Computed values

WC run on Mg2Sc3Cu [P4/mmm], (110) surface, 9.2 Å film finished: work function = 3.45 eV
DFT-r2SCAN run on FePtNi2 [I4/mmm, tetragonal], (1 0 0) face, 3.6 Å film finished: work function = 4.86 eV
DFT-HSE06 run on MnCo [Pmma, orthorhombic], (1 0 0) face, 7.8 Å film finished: work function = 5.03 eV
DFT-HSE06 run on Sc3Pt2Ag3 [P-62m, hexagonal], (10-10) face, 12.5 Å film finished: work function = 3.57 eV
DFT-PBEsol run on KAu3Sn3 [Pmmn, orthorhombic], (0 0 1) face, 9.3 Å film finished: work function = 4.36 eV
HSEsol run on ordered Ba0.5Sr0.5, (10-10)-oriented film, about 11 Å thick, with Eu for the outermost Ba finished: work function = 2.58 eV
vdW-DF3-opt2 run on VWRu, (100)-oriented film, about 8 Å thick finished: work function = 4.27 eV
DFT-PBEsol run on Hf4CN3 [P-3m1, trigonal], (10-10) face, 8.2 Å film finished: work function = 3.54 eV
DFT-PBEsol run on Pt4CuAl3 [Fmmm, orthorhombic], (1 0 0) face, 4.0 Å film finished: work function = 4.88 eV
DFT-PBEsol run on MgY3Pd2CuAl2 [Amm2, orthorhombic], (1 1 0) face, 3.8 Å film finished: work function = 2.92 eV
DFT-HSE06 run on Ru2Si [C2/m, monoclinic], (0 0 1) face, 16.2 Å film finished: work function = 4.42 eV
DFT-r2SCAN run on BaAuGa2 [R-3m, rhombohedral], (11-20) face, 4.4 Å film finished: work function = 3.46 eV
r²SCAN+rVV10 run on MoCu [P4/mmm, tetragonal], (1 1 0) face, 5.4 Å film finished: work function = 4.30 eV
r²SCAN+D3(BJ)-ATM run on Nb4W5 [I4/mmm, tetragonal], (1 0 0) face, 19.2 Å film finished: work function = 3.95 eV
DFT-PBEsol run on WMoCrC3 [P3m1, trigonal], (11-20) face, 5.7 Å film finished: work function = 4.47 eV
rev-vdW-DF2 run on tungsten diarsenide [Cmc21, orthorhombic], (0 1 0) face, 5.9 Å film finished: work function = 5.08 eV
DFT-HSE06 run on HfNb2CN2 [I4mm, tetragonal], (1 1 0) face, 6.7 Å film (remark: doubtful) finished: work function = 2.60 eV
DFT-PBEsol run on Ru2CoNiGe4 [Cm, monoclinic], (0 1 0) face, 5.6 Å film finished: work function = 4.80 eV
PBEsol+D3 run on Al2BP2As [I-4m2, tetragonal], (1 0 0) face, 9.1 Å film finished: work function = 4.92 eV
DFT-r2SCAN run on Pd6InBi2, (10-10)-oriented film, about 13 Å thick (on the ordered crystal's own axes), with Ni for the outermost Pd finished: work function = 4.34 eV
rev-vdW-DF2 run on BaSrPt [P3m1], (11-20) surface, 8.8 Å film finished: work function = 2.68 eV
r²SCAN+rVV10 run on Th2Ge [I4/mcm], (101) surface, 9.3 Å film finished: work function = 3.11 eV
TM run on Mg2AuAg, (110) film, about 9 Å thick (remark: doubtful) finished: work function = 4.05 eV
DFT-PBEsol run on MnNi3Ga [C2/c, monoclinic], (0 1 0) face, 12.9 Å film finished: work function = 4.63 eV
DFT (LDA) run on In4Se3S, Cl substituting for Se (site 3 of 3) in a sheet, 1 in 12 (remark: doubtful) finished: work function = 4.32 eV
r²SCAN+SOC run on LaIr2B2C [I4/mmm, tetragonal], (1 0 0) face, 9.6 Å film finished: work function = 4.14 eV
DFT-r2SCAN run on Mn2Ga5, (100)-oriented film, about 9 Å thick, with Sn for the outermost Ga (remark: doubtful) finished: work function = 4.14 eV
DFT-r2SCAN run on Ni3Cu2Al [P-3m1], (0001) surface, 12.3 Å film finished: work function = 4.94 eV
r²SCAN+D3(BJ) run on HfPt3Pd4 [Immm, orthorhombic], (1 0 0) face, 9.8 Å film finished: work function = 4.93 eV
DFT-r2SCAN run on TaNbAgS4, neutral Ag-on-Nb antisite in a sheet, 28-atom cell (remark: doubtful) finished: work function = 5.55 eV
DFT-r2SCAN run on FePd5, (010) film, about 11 Å thick, with Cu for the outermost Pd finished: work function = 4.17 eV
DFT-HSE06 run on YPtAg, (010)-oriented film, about 14 Å thick (on the ordered crystal's own axes) finished: work function = 2.61 eV